{"formula": "amorphous MoO3 with 4.1 OH per nm² (a model of molybdenum's native oxide)", "case": "tetraisopropoxohafnium adsorbed, 1.46 nm² cell", "xc": "r2SCAN+rVV10", "remark": "not checked against measurements; includes a rearrangement of the surface; one patch of a glass that a learned potential made", "adsorption energy of the intact molecule, negative when bound [eV]": -2.01}
{"formula": "clean (110) facet of W", "case": "reaction Mo(CO)6 → Mo(CO)5* + CO* at a full inhibitor layer of butylamine (bound by BuNH2 → C4H10N* + ½ H2; 6.1 per nm²), less one molecule per cell,, 1.48 nm² of surface per supercell", "xc": "optB88-vdW//r2SCAN+rVV10", "remark": "not checked against measurements; the inhibitors move aside, over an unknown barrier; the top may be a constrained point on the way into the layer", "apparent activation energy relative to the separated reactants [eV]": 2.59, "transition-state energy difference between the inhibited and uninhibited surfaces (inhibited − uninhibited, each at its best site) [eV]": 7.09}
{"formula": "defect complex V_O + 2 H near the heterointerface of an amorphous Al2O3 film on amorphous InGaZn4O7", "case": "at a depth of 0.2 Å in amorphous Al2O3 from interface 1", "xc": "HISS", "remark": "one site in one model; not checked against measurements", "E_B (positive = exothermic binding) from 2 atomic H, same charge 0 on both sides of the reaction [eV]": 5.31}
{"formula": "OH-terminated amorphous Al2O3 (7.2 OH nm⁻²)", "case": "reaction O-[C3H9Si]* + MoCp2H2 → O-MoH(C5H5)2* + [C3H9Si]H (MoCp2H2 = bis(cyclopentadienyl)dihydridomolybdenum) at a full inhibitor layer of (dimethylamino)trimethylsilane (bound by SiMe3(NMe2) + H* → SiC3H9* + C2H7N; 2.7 per nm²), less one molecule per cell,, 1.11 nm² of surface per supercell", "xc": "ωB97M-V//r2SCAN+rVV10", "remark": "not checked against measurements; one patch of a glass that a learned potential made; the slab has a lower form", "E(adsorbed products) − E(separated reactants) [eV]": 1.54, "energy of the separated products relative to the separated reactants [eV]": 1.54}
{"formula": "AlClF2(ads) → AlClF(ads) + F(ads) on Al-terminated Al3Ti(110)", "xc": "harmonic transition-state theory on optB88-vdW//rev-vdW-DF2", "remark": "the same calculation in rev-vdW-DF2 missed its lab check on barriers", "base-10 logarithm of the forward reaction rate constant in s⁻¹ at 200 °C": 6.2, "base-10 logarithm of the forward reaction rate constant in s⁻¹ at 300 °C": 7.4, "base-10 logarithm of the forward reaction rate constant in s⁻¹ at 400 °C": 8.2, "lg(k_rev/s⁻¹) at 300 °C, site-normalised, unit coverages": 11.5, "log10 of the fraction of gas-phase collisions with the surface that lead to reaction at 300 °C": 0.0}
{"formula": "amorphous In-Ga oxide (In:Ga = 1:5)", "case": "In atom (neighbours O at 2.14, 2.16, 2.18, 2.20 and 2.25 Å; nearest metal Ga at 2.96 Å; 2.13 Å from the defect) with the most spin in its sphere at an O vacancy (charge +1; the missing O was bonded to 1 In and 2 Ga; nearest metals Ga at 2.1 Å, In at 2.1 Å, Ga at 2.6 Å, Ga at 2.9 Å and Ga at 3.4 Å)", "xc": "LAK on r2SCAN geometries", "remark": "not checked against measurements; a learned potential made the glass; it may ionize in a larger cell; the isotropic part lacks core polarization; this form is never the stable one in HSE06", "isotropic hyperfine constant A_iso of ¹¹⁵In [MHz]": 2714, "smallest-magnitude eigenvalue of the In-115 hyperfine matrix [MHz]": 2667, "¹¹⁵In A-tensor principal value (middle by absolute value) [MHz]": 2671, "largest-magnitude principal value of the ¹¹⁵In hyperfine tensor [MHz]": 2805}
{"formula": "Ru2Al3", "sg": "I4/mmm", "case": "F_i migration, highest saddle point along the three-dimensional migration path, F adjacent to 2 Al and 2 Ru", "xc": "DFT-r2SCAN", "remark": "rough, from a coarse k-mesh", "relaxation volume [Å³]": 15.0}
{"formula": "Ta(CH3NCH2)(N(CH3)2)4 adsorbed on N-terminated ε-TaN(10-11)", "xc": "rev-vdW-DF2", "remark": "this method missed its lab check; some starts fell apart, so it may be short-lived", "energy of formation from Ta(s), CH4(g), NH3(g) and H2(g) [eV]": 5.50}
{"formula": "reaction of adsorbed cyclo[CCH2CH2CHCH(O)CH2CH2CH] with adsorbed O to adsorbed cyclo[CCCH2CH2CH(O)CHCH2CH2] and OH on Ir(211)", "xc": "harmonic transition-state theory on r2SCAN+rVV10//rev-vdW-DF2", "remark": "the same calculation in rev-vdW-DF2 missed its lab check on barriers", "log10 of the forward reaction rate per site in s⁻¹ at unit coverages and 200 °C": -4.6, "log10 of the forward reaction rate per site in s⁻¹ at unit coverages and 300 °C": -1.5, "log10 of the forward reaction rate per site in s⁻¹ at unit coverages and 400 °C": 0.6, "lg(k_rev/s⁻¹) at 300 °C, site-normalised, unit coverages": -5.4}
{"formula": "wurtzite GaN containing 25 at.% scandium relative to total cations", "case": "(0001) epitaxial film, +1% biaxial strain, alloy modeled by one Ga36Sc12N48 SQS", "xc": "r2SCAN+rVV10", "mean in-plane Born effective charge of Ga (plane normal to c) [e]": 2.70, "Z*_33(Ga), mean, with axis 3 along c [e]": 2.80, "mean in-plane Born effective charge of Sc (plane normal to c) [e]": 3.00, "Z*_33(Sc), mean, with axis 3 along c [e]": 3.35, "mean in-plane Born effective charge of N (plane normal to c) [e]": -2.78, "Z*_33(N), mean, with axis 3 along c [e]": -2.93}
{"formula": "bare (100) face of TiN", "case": "tricarbonyl(trimethylenemethane)ruthenium adsorbed on a full inhibitor layer of aniline (bound by aniline → C6H6N* + ½ H2; 4.5 per nm²), 1.78 nm² of surface per supercell", "xc": "optB88-vdW//r2SCAN+rVV10", "remark": "not checked against measurements; its electronic state is in doubt", "adsorption energy of the intact molecule, negative when bound [eV]": -0.53}
{"formula": "an isolated pair of neutral Sn and Pt atoms", "case": "lowest electronic state found, the interaction energy over the bare nuclei's repulsion", "xc": "scalar-relativistic r2SCAN", "remark": "not checked against measurements; lacks spin-orbit coupling, which matters here", "screening function at r = 1.1 Å": 0.00392, "screening function at r = 1.2 Å": 0.00275, "screening function at r = 1.3 Å": 0.00192, "screening function at r = 1.4 Å": 0.00130, "screening function at r = 1.5 Å": 0.000849, "screening function at r = 1.6 Å": 0.000519}
{"formula": "Al–acac cleavage in Al(CH3CH(CH2)CH3)2(acac)* yielding Al(CH3CH(CH2)CH3)2* + acac* on the Al/Co-terminated CoAl(110) slab", "case": "acac: acetylacetonate", "xc": "RPBE//rev-vdW-DF2", "remark": "the program warned about an electronic state; DFT didn't follow the whole path; the reactant is unbound in this method, so this means little", "forward barrier E_a,fwd, referenced to the adsorbed reactant [eV]": 1.07}
{"formula": "otherwise adsorbate-free Si0.75Ge0.25(001) 2×1 surface, epitaxially strained to Si (−1.0%)", "case": "reaction Cl* + H* → HCl(g) (recombinative desorption) at the two atoms of one dimer (Ge-Cl and Ge-H), slab model with a 2.36 nm² lateral cell", "xc": "transition-state theory on r2SCAN+rVV10", "remark": "this method missed its lab check on barriers; one random arrangement of the alloy; the products lie above the transition state", "log₁₀ of the first-order rate constant for barrier crossing at 400 °C, in s⁻¹": 1.2, "log₁₀ of the first-order rate constant for barrier crossing at 600 °C, in s⁻¹": 4.0, "log₁₀ of the first-order rate constant for barrier crossing at 800 °C, in s⁻¹": 5.7, "log₁₀ of the first-order rate constant for barrier crossing at 1000 °C, in s⁻¹": 6.9}
{"formula": "gas-phase reaction HfCpCl3 + cyclo[OSiH2OSiH2OSiH2OSiH2] → Hf(OSiH2OSiH2OSiH2OSiH2Cl)CpCl2", "case": "second reactant: a molecular model of a siloxane ring of four Si; surface modeled: silica", "xc": "ωB97M-V//ωB97X-D3(BJ)", "remark": "not checked against measurements", "molar reaction enthalpy Δ_rH at T = 298 K [kJ mol⁻¹]": -2.7, "molar Gibbs energy change on reaction at 100 °C and a pressure of 1 bar [kJ mol⁻¹]": 69.8, "molar Gibbs energy change on reaction at 200 °C and a pressure of 1 bar [kJ mol⁻¹]": 90.3, "molar Gibbs energy change on reaction at 300 °C and a pressure of 1 bar [kJ mol⁻¹]": 110.7, "molar Gibbs energy change on reaction at 400 °C and a pressure of 1 bar [kJ mol⁻¹]": 131.1}
{"formula": "amorphous InGaZnO4 with a surface OH density of 6.9 nm⁻²", "case": "surface Ga atom (bonded to H and 3 O; 1.0 Å below the adsorbate-free surface's top heavy atom) beside reacted B2H6 (split into B2H5 (on O) and H (on Ga)), 0.86 nm⁻² coverage", "xc": "HSE06 ΔSCF on r2SCAN+rVV10 geometries", "remark": "its lab check passed, but had no case like this; one small patch, and a learned potential made the glass; the surface is metastable, as it has a lower form; other products may be lower", "Ga 2p3/2 core-level shift with respect to the substrate line [eV]": 0.22}
{"formula": "Al–Cl scission in adsorbed Al(N(CH3)2)3Cl yielding surface-bound Al(N(CH3)2)3 and Cl fragments on Al/Sc-terminated Al3Sc(111)", "xc": "r2SCAN+rVV10//rev-vdW-DF2", "remark": "the same calculation in rev-vdW-DF2 missed its lab check", "forward barrier E_a,fwd, referenced to the adsorbed reactant [eV]": 0.71}
{"formula": "amorphous In-Ga-Zn oxide (In:Ga:Zn = 2:1:1)", "case": "O atom (neighbours Ga at 2.04 Å (which has 5 O), In at 2.16 Å (4 O), In at 2.17 Å (7 O), In at 2.32 Å (6 O); 2.62 Å from the defect) at an O vacancy (charge +1; the missing O was bonded to 3 In and 1 Zn; nearest metals In at 1.9 Å, Zn at 2.2 Å, In at 2.3 Å, In at 2.4 Å and Ga at 3.3 Å)", "xc": "DFT-r2SCAN", "remark": "not checked against measurements; a learned potential made the glass; this form is never the stable one in HSE06", "¹⁷O isotropic hyperfine coupling constant [MHz]": -79.0, "¹⁷O hyperfine coupling A_xx (smallest-magnitude principal value) [MHz]": -62.0, "intermediate-magnitude principal value of the ¹⁷O hyperfine tensor [MHz]": -62.0, "largest-magnitude principal component of the oxygen-17 hyperfine interaction [MHz]": -114}
{"formula": "gas-phase dissociation ZnEt(OH)⁺ → Zn(OH)⁺ + C2H5", "xc": "ωB97M-V//ωB97X-D3(BJ)", "remark": "not checked against measurements", "energy change on dissociation at 0 K [eV]": 2.29}
{"formula": "amorphous indium zinc oxide with an atomic In:Zn ratio of 2:1", "case": "Zn atom (bonded to 5 O; to 4 O without the defect; 2.47 Å from the defect) at interstitial H (charge -1; as a hydroxyl; nearest metals Zn at 2.5 Å, Zn at 2.6 Å, In at 2.6 Å, In at 2.6 Å and In at 2.8 Å)", "xc": "HSE06 on r2SCAN geometries", "remark": "such values missed their lab check; a learned potential made the glass; it may ionize in a larger cell; metals trap two of the electrons, and in HSE06 such forms are almost never as stable as charge +1; includes a lasting rearrangement of the glass", "nuclear quadrupole coupling constant C_Q of ⁶⁷Zn [MHz]": 17.0}
{"formula": "polar orthorhombic ZrO2 containing Ce on 12.5% of the cation sites in a planar arrangement, adjacent cation planes normal to the b axis being filled in turn", "case": "zero stress, Zr28Ce4O64 supercell, homogeneous polarization switching via the tetragonal phase", "xc": "DFT-r2SCAN", "remark": "not checked against measurements", "barrier height for polarization switching [meV per formula unit]": 21.2, "reaction energy of polarization switching, E_final − E_initial, without dopant rearrangement [meV per formula unit]": -0.2, "P_s along c (ΔP/2) [μC/cm²]": 44.1}
{"formula": "beta-SiC", "case": "Cu-for-Si substitution, uncharged, 3 unpaired e⁻", "xc": "DFT-PBEsol", "remark": "from a small supercell, whose images affect the defect strongly", "Cu self-force constant (same in all directions) [eV/Å²]": 10.7}
{"formula": "Sc-doped tetragonal (P42/nmc) HfO2 with Sc on 12.5% of cation sites and compensating vacancies on 3.12% of O sites", "case": "in-plane cell vectors of the polar phase's (111) plane scaled by -2% biaxial strain, own orientation of lowest energy, one special quasi-random Hf28Sc4O62 cell", "xc": "DFT-r2SCAN", "remark": "not checked against measurements; the tetragonal cell is distorted, and is tetragonal only on average", "mean optical dielectric constant": 4.65}
{"formula": "rearranged form of amorphous SiO2 with F", "case": "one impact of a neutral 25 eV Ar atom, incident along the normal, on a line that passes 0.81 Å from F at the top and 1.47 Å from Si 1.3 Å below the top, slab at 0 K, depths below the host's highest atom, negative above it", "xc": "r2SCAN molecular dynamics", "remark": "one trajectory, not a mean; a learned potential made the glass", "distance of the incident particle from the nearest target atom 1.2 fs into the simulation [Å]": 3.22, "distance of the incident particle from the nearest target atom 7.1 fs into the simulation [Å]": 2.59, "distance of the incident particle from the nearest target atom 13.1 fs into the simulation [Å]": 2.00, "distance of the incident particle from the nearest target atom 19.6 fs into the simulation [Å]": 1.62, "distance of the incident particle from the nearest target atom 21.1 fs into the simulation [Å]": 1.62, "distance of the incident particle from the nearest target atom 27.9 fs into the simulation [Å]": 1.93}